Simulation summary

With r²SCAN ΔSCF on r²SCAN+rVV10 geometries, we obtain for an O atom (in a molecule with no bond to the surface; bonded to C and Si; accepting an H bond from O; one of 2 alike) of intact adsorbed Si(nPr)(OMe)3 on am-SiO$_{2}$ with a surface OH concentration of 4.1 per nm² (coverage = 0.69/nm2) (remark: its lab check passed, but had no case like this; one small patch, and a learned potential made the glass; the surface is metastable, as it has a lower form) an O 1s binding energy (referenced to the vacuum level of the adsorbate-free surface, calibrated to one measured line) of 538.12 eV, a XPS chemical shift of O 1s from the substrate component of -0.09 eV, an O 1s XPS shift due to initial-state effects, measured from the substrate's own peak of -0.11 eV and a final-state term of ΔE$_{B}$(O 1s) relative to the substrate peak of 0.02 eV.